First-principles data

orthorhombic SrBiO2I in Cmcm, no. 63; DFT (r2SCAN) (remark: without LO-TO splitting); highest optical phonon frequency at Γ: 537 cm⁻¹